{"formula": "chromium silicon telluride", "case": "sheet", "xc": "HSE06", "largest spin moment on one atom [μB]": 3.451}
{"formula": "β-aluminum fluoride", "case": "tin substituting for aluminum (site 1 of 2), substitution level 1/6", "xc": "PBE", "remark": "doubtful", "largest spin moment on one atom [μB]": 0.192}
{"formula": "K2MnV2O7", "sg": "P-421m", "xc": "LDA", "largest spin moment on one atom [μB]": 4.473}
{"formula": "Sr2CaO3", "sg": "P-3m1", "case": "N substituting for O (next to 3 Ca and 3 Sr), under -2.4% of biaxial strain in the (0001) plane ({111} on the underlying cubic axes), 1 in 12", "xc": "PBE+D3", "largest spin moment on one atom [μB]": 0.892}
{"formula": "fcc strontium", "case": "lanthanum on a lattice site, dopant: La, 6.25%", "xc": "PBEsol", "largest spin moment on one atom [μB]": 0.233}
{"formula": "α-ferrous sulfate", "sg": "Cmcm", "expt.": "ordered moment = 4.1 μB (CrVO4 type, for Fe)", "xc": "revTPSS", "largest spin moment on one atom [μB]": 3.621}
{"formula": "Cr3S4-type tricobalt tetraselenide", "xc": "HSE03", "largest spin moment on one atom [μB]": 1.146}
{"formula": "magnesium metasilicate", "sg": "C2/m", "case": "neutral missing magnesium atom, simulation box of 30 atoms", "xc": "PBE", "largest spin moment on one atom [μB]": 0.502}
{"formula": "Pr₂TiAlO₆", "sg": "R3̄", "xc": "HSE03", "largest spin moment on one atom [μB]": 1.918}
{"formula": "t-zirconia", "case": "niobium substituting for zirconium, 25% Nb-doped, under -0.5% (001) epitaxial strain", "xc": "PBEsol", "remark": "doubtful", "largest spin moment on one atom [μB]": 0.712}
{"formula": "tetragonal iron telluride", "case": "sheet, 1 monolayer", "xc": "LDA", "largest spin moment on one atom [μB]": 1.758}
{"formula": "triclinic magnesium pyroborate", "case": "gallium substituting for magnesium (site 2 of 2), dopant: Ga, 12.5%", "xc": "PBE", "remark": "doubtful", "largest spin moment on one atom [μB]": 0.418}
{"formula": "CeLaSb₂Te₂", "sg": "P4mm", "case": "neutral antisite lanthanum on the cerium sublattice, simulation box of 24 atoms", "xc": "PBEsol", "largest spin moment on one atom [μB]": 0.449}
{"formula": "theophrastite (H₂NiO₂)", "case": "sheet, 3 layers thick", "xc": "HSE06", "largest spin moment on one atom [μB]": 1.731}
{"formula": "Tl₂VCS", "sg": "P6̄m2", "case": "(112̄0) slab, 6.8 Å thick film", "xc": "PW91", "remark": "doubtful", "largest spin moment on one atom [μB]": 1.008}
{"formula": "manganese selenite", "sg": "Pnma", "case": "(100) slab, 12.0 Å thick film", "xc": "r2SCAN", "remark": "not the ground state", "largest spin moment on one atom [μB]": 4.572}